Simulation summary

orthorhombic CHf3Hg [Cmcm] by r²SCAN -> bulk modulus 154 GPa
monoclinic As2O7Zn2 [C2/c] by r2SCAN+rVV10 -> bulk modulus 79 GPa
LaAg2Zn3 [P6/mmm] by r²SCAN -> bulk modulus 85 GPa
K2Pt(CN)6 [P-31m] by r2SCAN+rVV10 -> bulk modulus 16 GPa
wurtzite-stannite Cu2HgGeS4 [Pmn21] by r²SCAN -> bulk modulus 76 GPa
monoclinic CaO8V3 [C2/m] by r²SCAN -> bulk modulus 70 GPa
tetragonal Ga2Pd2Sr [P4/nmm] by r²SCAN -> bulk modulus 87 GPa
Co8RhGe8Te7 [P1] by r²SCAN -> bulk modulus 109 GPa